Experiment gives MgBi2O6 (P42/mnm) a band gap of 1.8 eV (approximate, n-type conducting). At the B1WC level, the magnesium bismuth oxide MgBi₂O₆ in P4̄2₁m, No. 113 (remark: doubtful) shows a theoretical smallest direct gap of 0.334 eV.
At the HSE06+D3(BJ) level, C32H34N2O2S2 in P-1 (at 1.5 GPa) (remark: doubtful: the cell isn't fully relaxed) shows a theoretical smallest direct gap of 1.634 eV and a hole mass (harmonic mean over directions) of 7.446 m_e.